When Sn2GeSi5 (P3m1) (+1.6% biaxial strain in the (0001) plane, other dimensions held) is calculated with r²SCAN, the mean NN distance is 2.474 Å, the shortest bond length from Ge to its first coordination sphere is 2.427 Å and the maximum distance from Ge to its first-shell neighbors is 2.498 Å.
When Rb$_2$ScAgCl$_6$ (Fm-3m, #225) is calculated with SCAN0, the computed lowest direct bandgap is 5.969 eV.
We ran HSE06 on Zr$_2$Ti$_2$PbSb (I4mm, #107) and found that its incompressibility is 120 GPa.
We ran PBEsol on In$_2$Al$_2$As$_3$Sb (Pmm2, #25) and found that its v$_L$ (polycrystal) is 4.488 km/s, its speed of sound (shear waves, polycrystal) is 2.461 km/s and its elastic Debye temperature θ$_D$ is 272.8 K.
When AuPd$_2$Sn$_2$Sb (R-3m, #166) is calculated with PBEsol, the heat of formation is -0.2 eV/atom.
When BeCd3TeS3 (R3m) is calculated with GAM, the shear modulus (VRH average) is 21.07 GPa, the Hill Young's modulus E$_H$ is 55.04 GPa, the C$_{11}$ is 77.80 GPa, the C$_{12}$ is 32.84 GPa and the C$_{13}$ is 29.81 GPa.
When Cd$_2$HgAsI$_3$ (Pm, #6) is calculated with PBEsol, the cell volume per atom is 37 Å³/atom.
We ran MACE-MPA-0 (machine-learned potential) on HfSn$_3$S$_5$Se$_3$ (R3m, #160) and found that its lowest optical-branch frequency at the BZ center (negative for an imaginary mode) is 50.69 1/cm.
When Pd7Hg (Fm-3m) is calculated with r²SCAN, the average DOS within approximately ±0.2 eV of the Fermi level is 1.439 states/eV per atom.
When Al3In2P4Sb (P1) is calculated with rev-vdW-DF2, the hole conductivity effective mass (directional harmonic mean) is 0.247 m_e.
We ran LDA on Li$_2$Al$_2$SSe$_3$ (C2, #5) and found that its cell volume per atom is 21 Å³/atom.
When Zr$_3$Sn (P6$_3$/mmc, #194) is calculated with PET-OMAD-S (machine-learned potential) (remark: without LO-TO splitting), the highest phonon wavenumber at q = 0 (without LO–TO splitting) is 196 1/cm.
When GeP$_2$ (Pa-3, #205) (at 4 gigapascals) is calculated with HSE06, the lowest optical-branch frequency at the BZ center (negative for an imaginary mode) is 98.36 1/cm.
When CsKGeCl$_6$ (F-43m, #216) is calculated with r2SCANh, the cell volume per atom is 28 Å³/atom.
When ZnLa$_3$O (Pm-3m, #221) (in the unit cell of MgLa$_3$O) is calculated with PBEsol+SOC (remark: doubtful), the average DOS within approximately ±0.2 eV of the Fermi level is 0.732 states/eV per atom.
We ran optPBE-vdW on Sn3Ge3Se2Te4 (Cm) and found that its heat of formation is -0.3 eV/atom.
We ran TM on TaNbCo$_6$Al$_4$ (I4/mmm, #139) and found that its heat of formation is -0.5 eV/atom.
We ran PBEsol on Rb$_2$LiTcO$_4$ (I-4, #82) and found that its lowest optical-branch frequency at the BZ center (negative for an imaginary mode) is 75.31 1/cm.
We ran r2SCAN+D4 on KNaH$_4$N$_2$ (Pm, #6) and found that its cell volume per atom is 12 Å³/atom.
When Ga$_4$PAsSb$_2$ (P-4m2, #115) is calculated with SCAN+rVV10, the cell volume per atom is 25 Å³/atom.
We ran r²SCAN on Ca$_2$Ta$_2$O$_7$ (C2/m, #12) and found that its lowest optical-branch frequency at the BZ center (negative for an imaginary mode) is 69.53 1/cm, its lattice thermal conductivity (κ$_{xx}$ + κ$_{yy}$ + κ$_{zz}$)/3 at 300 K is 4.761 W/(m K) and its κ$_l$,avg (300 K, no isotope scattering) is 4.768 W/(m K).
We ran r²SCAN on InAl$_4$P$_5$ (I-4, #82) and found that its hole conductivity effective mass (directional harmonic mean) is 0.342 m_e.
We ran GAM on Be$_2$CdZnO$_4$ (P3m1, #156) and found that its electron effective mass m* is 0.37 m_e.
We ran LDA on Sr$_2$Ir$_2$GaGe (P4mm, #99) and found that its average DOS within approximately ±0.2 eV of the Fermi level is 0.521 states/eV per atom.